Compound; Symmetry; Theory; Colour CIELAB (L*); Colour CIELAB (a*); Colour CIELAB (b*); Colour CIELAB (C*)
Fe₆GaSi; #123; r2SCAN; 84; -1; 9; 9
FeCo₂; #65; r2SCAN; 78; -1; 0.00; 1
FeRhGa₂; #123; r2SCAN; 77; 2; 3; 4
Pd3HgH; Pm-3m; r2SCAN; 79; 1; 3; 3
dicobalt nitride; #58; r2SCAN; 82; 0.00; 4; 4
La₂Au₂Sn; #71; r2SCAN; 77; 1; 4; 4
CaIn₅O₈; #216; r2SCAN; 22; 13; -13; 18
Y2Pt4GaGe3; P-4m2; r2SCAN; 73; 4; 6; 8